First-principles data

Compound & Space group & Method & Result \\
\hline
Sn$_6$AsTe$_3$Se$_2$ & #12 & r2SCAN+rVV10 & electric field gradient V$_{zz}$ at As -2.14 ×10²¹ V/m²; As quadrupolar asymmetry parameter η$_Q$ 0.12; abs(C$_Q$) for As 16.1 MHz; highest nuclear quadrupole resonance frequency of arsenic 8.06 MHz; electric field gradient V$_{zz}$ at Se -3.61 ×10²¹ V/m²; Se quadrupolar asymmetry parameter η$_Q$ 0.22 \\
KPb2(CO3)2F & P63/mmc & r2SCAN+rVV10 & electric field gradient V$_{zz}$ at F 8.98 ×10²¹ V/m²; F quadrupolar asymmetry parameter η$_Q$ 0.00 \\
Ba2GaF8 & P-1 & r2SCAN & electric field gradient V$_{zz}$ at Ba -6.06 ×10²¹ V/m²; Ba quadrupolar asymmetry parameter η$_Q$ 0.64; abs(C$_Q$) for Ba 34.6 MHz; highest nuclear quadrupole resonance frequency of barium 18.4 MHz; electric field gradient V$_{zz}$ at Ga 4.18 ×10²¹ V/m²; Ga quadrupolar asymmetry parameter η$_Q$ 0.45 \\
Ir$_4$PdB$_4$ & #2 & r2SCAN & electric field gradient V$_{zz}$ at Pd 3.72 ×10²¹ V/m²; Pd quadrupolar asymmetry parameter η$_Q$ 0.70; abs(C$_Q$) for Pd 59.3 MHz; highest nuclear quadrupole resonance frequency of palladium 16.5 MHz \\
Mo$_2$MnGaN & #123 & r2SCAN & electric field gradient V$_{zz}$ at N 0.97 ×10²¹ V/m²; N quadrupolar asymmetry parameter η$_Q$ 0.00; abs(C$_Q$) for N 0.480 MHz; highest nuclear quadrupole resonance frequency of nitrogen 0.360 MHz \\
Cu$_4$Au & #87 & r2SCAN & electric field gradient V$_{zz}$ at Cu 0.73 ×10²¹ V/m²; Cu quadrupolar asymmetry parameter η$_Q$ 0.73; abs(C$_Q$) for Cu 3.86 MHz; highest nuclear quadrupole resonance frequency of copper 2.09 MHz \\
Sc$_2$PtIn$_8$ & #123 & r2SCAN & electric field gradient V$_{zz}$ at Sc -0.06 ×10²¹ V/m²; Sc quadrupolar asymmetry parameter η$_Q$ 0.00; abs(C$_Q$) for Sc 0.322 MHz; highest nuclear quadrupole resonance frequency of scandium 0.069 MHz \\
thallium(I) iodate (TlIO$_3$) & #160 & r2SCAN & electric field gradient V$_{zz}$ at Tl -0.44 ×10²¹ V/m²; Tl quadrupolar asymmetry parameter η$_Q$ 0.00; electric field gradient V$_{zz}$ at I -53.2 ×10²¹ V/m²; I quadrupolar asymmetry parameter η$_Q$ 0.00; abs(C$_Q$) for I 885 MHz; highest nuclear quadrupole resonance frequency of iodine 266 MHz \\
TlTa(PO$_4$)$_2$ & #164 & r2SCAN & electric field gradient V$_{zz}$ at P -5.72 ×10²¹ V/m²; P quadrupolar asymmetry parameter η$_Q$ 0.00 \\
TiPd$_3$Zn & #15 & r2SCAN & electric field gradient V$_{zz}$ at Ti 1.20 ×10²¹ V/m²; Ti quadrupolar asymmetry parameter η$_Q$ 0.97; abs(C$_Q$) for Ti 7.15 MHz; highest nuclear quadrupole resonance frequency of titanium 1.38 MHz; electric field gradient V$_{zz}$ at Zn -2.32 ×10²¹ V/m²; Zn quadrupolar asymmetry parameter η$_Q$ 0.63 \\
RbUTaO$_6$ & #74 & r2SCAN & electric field gradient V$_{zz}$ at Ta -17.9 ×10²¹ V/m²; Ta quadrupolar asymmetry parameter η$_Q$ 0.08; abs(C$_Q$) for Ta 1372 MHz; highest nuclear quadrupole resonance frequency of tantalum 294 MHz \\
Y3As2Te & P-3m1 & r2SCAN+rVV10 & electric field gradient V$_{zz}$ at As 1.10 ×10²¹ V/m²; As quadrupolar asymmetry parameter η$_Q$ 0.00; abs(C$_Q$) for As 8.27 MHz; highest nuclear quadrupole resonance frequency of arsenic 4.13 MHz; electric field gradient V$_{zz}$ at Te 3.16 ×10²¹ V/m²; Te quadrupolar asymmetry parameter η$_Q$ 0.00 \\
C$_{15}$H$_{17}$BrN$_2$O$_4$ & #4 & r2SCAN+rVV10 & electric field gradient V$_{zz}$ at Br 70.6 ×10²¹ V/m²; Br quadrupolar asymmetry parameter η$_Q$ 0.02; abs(C$_Q$) for Br 527 MHz; highest nuclear quadrupole resonance frequency of bromine 264 MHz \\
Ti4Nb2Zn3C3 & C2/c & r2SCAN & electric field gradient V$_{zz}$ at Nb 10.1 ×10²¹ V/m²; Nb quadrupolar asymmetry parameter η$_Q$ 0.03; abs(C$_Q$) for Nb 78.1 MHz; highest nuclear quadrupole resonance frequency of niobium 13.0 MHz \\
La$_8$In$_2$Al & #12 & r2SCAN & electric field gradient V$_{zz}$ at In -6.23 ×10²¹ V/m²; In quadrupolar asymmetry parameter η$_Q$ 0.59; abs(C$_Q$) for In 116 MHz; highest nuclear quadrupole resonance frequency of indium 18.8 MHz; electric field gradient V$_{zz}$ at Al -1.44 ×10²¹ V/m²; Al quadrupolar asymmetry parameter η$_Q$ 0.87 \\
ScHf$_2$Pd$_3$ & #74 & r2SCAN & electric field gradient V$_{zz}$ at Sc -0.66 ×10²¹ V/m²; Sc quadrupolar asymmetry parameter η$_Q$ 0.36; abs(C$_Q$) for Sc 3.49 MHz; highest nuclear quadrupole resonance frequency of scandium 0.739 MHz \\
K$_2$SrAcO$_4$ & #10 & r2SCAN & electric field gradient V$_{zz}$ at Sr 6.93 ×10²¹ V/m²; Sr quadrupolar asymmetry parameter η$_Q$ 0.89; abs(C$_Q$) for Sr 51.1 MHz; highest nuclear quadrupole resonance frequency of strontium 7.94 MHz; electric field gradient V$_{zz}$ at Ac 54.7 ×10²¹ V/m²; Ac quadrupolar asymmetry parameter η$_Q$ 0.90 \\
C7H9FO2 & C2/c & r2SCAN+rVV10 & electric field gradient V$_{zz}$ at F 28.3 ×10²¹ V/m²; F quadrupolar asymmetry parameter η$_Q$ 0.01 \\
ZrCu$_2$Zn$_{10}$ & #69 & r2SCAN & electric field gradient V$_{zz}$ at Zr -2.51 ×10²¹ V/m²; Zr quadrupolar asymmetry parameter η$_Q$ 0.33; abs(C$_Q$) for Zr 10.7 MHz; highest nuclear quadrupole resonance frequency of zirconium 3.14 MHz; electric field gradient V$_{zz}$ at Cu 1.59 ×10²¹ V/m²; Cu quadrupolar asymmetry parameter η$_Q$ 0.83 \\
Ca$_3$Dy$_2$UN$_6$ & #12 & r2SCAN & electric field gradient V$_{zz}$ at U 15.1 ×10²¹ V/m²; U quadrupolar asymmetry parameter η$_Q$ 0.10 \\
Tl$_2$YNpSe$_4$ & #10 & r2SCAN+rVV10 & electric field gradient V$_{zz}$ at Y 1.05 ×10²¹ V/m²; Y quadrupolar asymmetry parameter η$_Q$ 0.10 \\
K2Cu2IrO6 & R-3m & r2SCAN+U & electric field gradient V$_{zz}$ at K -0.04 ×10²¹ V/m²; electric field gradient V$_{zz}$ at Cu 3.93 ×10²¹ V/m²; Cu quadrupolar asymmetry parameter η$_Q$ 0.00; abs(C$_Q$) for Cu 20.9 MHz; highest nuclear quadrupole resonance frequency of copper 10.4 MHz; electric field gradient V$_{zz}$ at O 7.41 ×10²¹ V/m² \\
ScCuBeP$_2$ & #156 & r2SCAN & electric field gradient V$_{zz}$ at Sc 0.08 ×10²¹ V/m²; Sc quadrupolar asymmetry parameter η$_Q$ 0.00; abs(C$_Q$) for Sc 0.428 MHz; highest nuclear quadrupole resonance frequency of scandium 0.092 MHz; electric field gradient V$_{zz}$ at Cu 1.30 ×10²¹ V/m²; Cu quadrupolar asymmetry parameter η$_Q$ 0.00 \\
Cs2Pd(SeO3)2 & C2/m & r2SCAN & electric field gradient V$_{zz}$ at Cs -2.03 ×10²¹ V/m²; Cs quadrupolar asymmetry parameter η$_Q$ 0.67; abs(C$_Q$) for Cs 0.169 MHz; highest nuclear quadrupole resonance frequency of cesium 0.034 MHz; electric field gradient V$_{zz}$ at Se -33.8 ×10²¹ V/m²; Se quadrupolar asymmetry parameter η$_Q$ 0.08 \\
sarabauite CaSb$_{10}$O$_{10}$S$_6$ & - & r2SCAN & electric field gradient V$_{zz}$ at Ca 1.97 ×10²¹ V/m²; Ca quadrupolar asymmetry parameter η$_Q$ 0.68; abs(C$_Q$) for Ca 1.94 MHz; highest nuclear quadrupole resonance frequency of calcium 0.395 MHz \\
SmRuGe & Pnma & r2SCAN & electric field gradient V$_{zz}$ at Ru 7.95 ×10²¹ V/m²; Ru quadrupolar asymmetry parameter η$_Q$ 0.19; abs(C$_Q$) for Ru 88.5 MHz; highest nuclear quadrupole resonance frequency of ruthenium 26.4 MHz; electric field gradient V$_{zz}$ at Ge 5.53 ×10²¹ V/m²; Ge quadrupolar asymmetry parameter η$_Q$ 0.69 \\
Ca$_3$PdAl$_3$Si$_2$ & #189 & r2SCAN & electric field gradient V$_{zz}$ at Si -5.09 ×10²¹ V/m²; Si quadrupolar asymmetry parameter η$_Q$ 0.00 \\
La$_2$Pt$_3$ & #43 & r2SCAN & electric field gradient V$_{zz}$ at La 6.13 ×10²¹ V/m²; La quadrupolar asymmetry parameter η$_Q$ 0.32; abs(C$_Q$) for La 30.5 MHz; highest nuclear quadrupole resonance frequency of lanthanum 6.47 MHz \\
CoNi$_2$B & #63 & r2SCAN & electric field gradient V$_{zz}$ at Co 1.20 ×10²¹ V/m²; Co quadrupolar asymmetry parameter η$_Q$ 0.20; abs(C$_Q$) for Co 12.2 MHz; highest nuclear quadrupole resonance frequency of cobalt 2.60 MHz; electric field gradient V$_{zz}$ at Ni -2.10 ×10²¹ V/m²; Ni quadrupolar asymmetry parameter η$_Q$ 0.80 \\
CPONCl$_2$ & #14 & r2SCAN+rVV10 & electric field gradient V$_{zz}$ at C -3.50 ×10²¹ V/m²; C quadrupolar asymmetry parameter η$_Q$ 0.12; electric field gradient V$_{zz}$ at P -11.8 ×10²¹ V/m²; P quadrupolar asymmetry parameter η$_Q$ 0.14; electric field gradient V$_{zz}$ at O 6.61 ×10²¹ V/m²; O quadrupolar asymmetry parameter η$_Q$ 0.25 \\
LaAgZn$_2$ & #62 & r2SCAN & electric field gradient V$_{zz}$ at La 5.74 ×10²¹ V/m²; La quadrupolar asymmetry parameter η$_Q$ 0.84; abs(C$_Q$) for La 28.6 MHz; highest nuclear quadrupole resonance frequency of lanthanum 5.67 MHz; electric field gradient V$_{zz}$ at Ag -4.17 ×10²¹ V/m²; Ag quadrupolar asymmetry parameter η$_Q$ 0.91 \\
FeCoPd$_2$ & #8 & r2SCAN & electric field gradient V$_{zz}$ at Fe 2.29 ×10²¹ V/m²; Fe quadrupolar asymmetry parameter η$_Q$ 0.36; electric field gradient V$_{zz}$ at Co 2.58 ×10²¹ V/m²; Co quadrupolar asymmetry parameter η$_Q$ 0.76; abs(C$_Q$) for Co 26.2 MHz; highest nuclear quadrupole resonance frequency of cobalt 5.27 MHz \\